Calculated properties

amorphous GaZnO_x (Ga/Zn = 5/1), O atom (bonded to 3 Ga; 3.02 Å from the defect) at interstitial H (charge -1; as H on metal; nearest metals Ga at 1.6 Å, Ga at 2.6 Å, Ga at 2.7 Å, Ga at 2.8 Å and Zn at 2.9 Å)
functional: LAK on r2SCAN geometries
remark: such values missed their lab check; a learned potential made the glass; usually not the lowest form at this charge
oxygen-17 quadrupolar coupling C_Q: 5.17 MHz

amorphous Ga-Zn oxide (Ga:Zn = 2:1), O atom (bonded to 2 Ga and 1 Zn; 3.75 Å from the defect) at interstitial H (charge -1; as a hydroxyl; nearest metals Ga at 2.5 Å, Zn at 2.5 Å, Zn at 2.5 Å, Zn at 2.6 Å and Ga at 2.7 Å)
functional: LAK on r2SCAN geometries
remark: such values missed their lab check; a learned potential made the glass; metals trap two of the electrons; includes a lasting rearrangement of the glass
oxygen-17 quadrupolar coupling C_Q: 4.12 MHz

amorphous 1:2:1 indium-gallium-zinc oxide, O atom (bonded to 1 In and 2 Ga; 3.01 Å from the defect) at an O vacancy holding two H (charge +2; as one H on metal and a hydroxyl; the missing O was bonded to 1 In, 1 Ga and 1 Zn; nearest metals Zn at 1.9 Å, Ga at 2.1 Å, In at 2.9 Å, Ga at 3.3 Å and Ga at 3.3 Å)
functional: HSE06 on r2SCAN geometries
remark: such values missed their lab check; a learned potential made the glass
oxygen-17 quadrupolar coupling C_Q: 6.51 MHz

amorphous 2:1:3 indium-gallium-zinc oxide, O atom (bonded to 3 In and 1 Ga at 1.88 to 2.29 Å), defect-free, melt-quenched sample 5
functional: LAK on r2SCAN geometries
remark: such values missed their lab check; a learned potential made the glass; the sign means little, as η is near 1
oxygen-17 quadrupolar coupling C_Q: -3.31 MHz

amorphous Ga-Zn oxide (Ga:Zn = 1:2), O atom (bonded to 2 Ga and 1 Zn; 2.92 Å from the defect) at an O vacancy (charge +2; the missing O was bonded to 3 Zn; nearest metals Zn at 2.1 Å, Zn at 2.7 Å, Zn at 2.7 Å, Ga at 3.2 Å and Zn at 3.3 Å)
functional: LAK on r2SCAN geometries
remark: such values missed their lab check; a learned potential made the glass; includes a lasting rearrangement of the glass
oxygen-17 quadrupolar coupling C_Q: 4.37 MHz

amorphous 4:1:1 indium-gallium-zinc oxide, O atom (neighbours In at 2.19 Å (which has 6 O), In at 2.21 Å (4 O), In at 2.23 Å (6 O), In at 2.23 Å (6 O); 2.85 Å from the defect) at interstitial H (charge -1; as H on metal; nearest metals In at 1.8 Å, In at 3.1 Å, In at 3.4 Å, In at 3.5 Å and In at 3.5 Å)
functional: HSE06 on r2SCAN geometries
remark: such values missed their lab check; a learned potential made the glass; usually not the lowest form at this charge
oxygen-17 quadrupolar coupling C_Q: 1.91 MHz
asymmetry parameter η of the electric field gradient tensor: 0.44

amorphous 2:1:1 indium-gallium-zinc oxide, O atom (bonded to 3 In and 1 Zn at 2.05 to 2.23 Å), defect-free, melt-quenched sample 8
functional: LAK on r2SCAN geometries
remark: such values missed their lab check; a learned potential made the glass
oxygen-17 quadrupolar coupling C_Q: -1.87 MHz

amorphous InZnO_x (In/Zn = 1/1), O atom (bonded to 2 In and 2 Zn at 1.96 to 2.24 Å), defect-free, melt-quenched sample 5
functional: LAK on r2SCAN geometries
remark: such values missed their lab check; a learned potential made the glass
oxygen-17 quadrupolar coupling C_Q: -3.22 MHz